DFT results

## Ni5O8 (R-3m)
r²SCAN+U results
spin-spiral energy gain over the lowest collinear state: 0.0 meV per magnetic atom
fraction of the spin-twist energy cost canceled by competing exchange interactions: 20 %
angle away from parallel or antiparallel alignment for the spiral's nearest rotating spins: 0.00 °
spin rotation per unit length along the spiral propagation direction: 0 ° per nm

## CoAuO2 (P63/mmc)
DFT (r2SCAN) results
cell volume per atom: 10.9 Å³ per atom

## LiMnF3 (R3c), (11-20) face
r²SCAN+U results
specific surface energy: 0.65 J/m²

## Mn19Pb4As10 (P-3m1)
DFT (r2SCAN) results
calculated band gap E_g: 0.00 eV

## Rb3TlI4 (R-3m)
hybrid DFT (HSE06) results
calculated band gap E_g: 3.92 eV

## NaAlTe2 (I-42d)
hybrid DFT (HSE06) results
calculated E_g (direct): 3.09 eV
calculated band gap including spin-orbit coupling: 2.90 eV

## KCN (P4/mmm)
DD-RSH-CAM results
calculated excess of the smallest direct bandgap over the fundamental bandgap at the DD-RSH-CAM level: 0.01 eV

## Y2NiRuHg2Zn6 (R3m)
DFT (r2SCAN) results
net magnetic moment μ: 0.00 Bohr magnetons per atom